- scission of surface-bound CH3N(CH)NH2 into surface-bound CH3NCH and NH2 on Rh(111): harmonic transition-state theory on r2SCAN+rVV10//rev-vdW-DF2 (remark: the same calculation in rev-vdW-DF2 missed its lab check on barriers; the slab's lower magnetic state isn't used) log10 of the forward rate coefficient in s⁻¹ at 200 °C 10.5, log10 of the forward rate coefficient in s⁻¹ at 300 °C 11.0, log10 of the forward rate coefficient in s⁻¹ at 400 °C 11.4, log10 of the backward rate constant in site⁻¹ s⁻¹ at 300 °C and unit coverages -2.7
- *SiClI → *SiI + *Cl on t-WSi2(112) (tetragonal phase, Si-terminated): harmonic transition-state theory on optB88-vdW//rev-vdW-DF2 (remark: the same calculation in rev-vdW-DF2 missed its lab check on barriers) log10 of the forward rate coefficient in s⁻¹ at 200 °C 9.1, log10 of the forward rate coefficient in s⁻¹ at 300 °C 9.7, log10 of the forward rate coefficient in s⁻¹ at 400 °C 10.1, log10 of the backward rate constant in site⁻¹ s⁻¹ at 300 °C and unit coverages 7.0